Crystal; Symmetry; System; Method; Remark; Electron effective mass m* [m0]
Al6PAs5; Pm; biaxial ε∥ = -3%, (001) plane; PBE; -; 0.30
Ge8SSe7; Pm; (001) biaxial strain, ε∥ = +3%, ε⊥ = 0; PBE; -; 0.26
InF3; R-3c; -; optB88-vdW; -; 0.51
Hf2ZrSiO8; I-4m2; biaxial ε∥ = +0.75%, (001) plane; vdW-DF-cx; -; 0.59
In5Al2N7; C2; biaxial ε∥ = +1.6%, (001) plane; rev-vdW-DF2; -; 0.07
InAl2GaPAs3; Pm; +1.5% biaxial strain in the (001) plane, other dimensions held; MS2; doubtful; 0.11
SnGeSTe; R3m; +3.38% shear deformation between [1-100] and [0001]; r²SCAN+rVV10; -; 0.17
CdB2I8; P-3m1; -; vdW-DF; -; 0.71
SiGe; C2/c; -; GFN1-xTB (tight binding); -; 0.31
ZrSiC2; P63mc; -3% biaxial strain in the (0001) plane, other dimensions held; revPBE; -; 0.44
β-MgCl2; P-3m1; -; LDA; -; 0.35
Pb2MgSe2Te; P-3m1; [0001] axis strained by +2.4%, remaining dimensions unchanged; LDA; -; 0.21
Mg2HgZnS4; Cm; -; PBEsol; -; 0.18
ZrHfSiO6; P2; uniaxial strain ε = +1.5% along [010]; PBEsol; -; 0.61
BiSbTe3; -; sheet; PBE; -; 0.09
Pb2SSe; C2/m; -; PBE; doubtful: the gap is so narrow that the bands may be inverted; 0.11